Computed values

Compound	Symmetry	System	Functional	Remark	Energy of substitution [eV]
tetragonal Cu2ZnSnSe4	I-42m, #121	substitutional Bi on the Cu site, 1 in 10	LDA	doubtful: it includes the strain energy of another functional's geometry	1.81